1. Pb5V3O12Cl (space group P6_3/m, no. 176): r2SCAN effective hole mass parallel to the ab plane 1.2 m₀, c-axis hole effective mass 1.6 m₀
2. SrPdF6 (space group R-3, no. 148): r2SCAN average Bader charge of Sr 1.78 e, average Bader charge of Pd 1.89 e, average Bader charge of F -0.61 e
3. La2Pd4PtSn3 (space group P-4m2, no. 115): r2SCAN average Bader charge of La 1.62 e, average Bader charge of Pd -0.75 e, average Bader charge of Pt -0.89 e, average Bader charge of Sn 0.21 e
4. SrLaAuTe3 (space group Pnma, no. 62): r²SCAN+rVV10 La 5d PDOS per atom integrated over occupied states 1.9, La 4f PDOS per atom integrated over occupied states 0.2, La 4f-band center vs. VBM (occupied states) -1.43 eV, Au 5d PDOS per atom integrated over occupied states 9.7, Au 5d-band center vs. VBM (occupied states) -4.31 eV, Te 5s PDOS per atom integrated over occupied states 1.8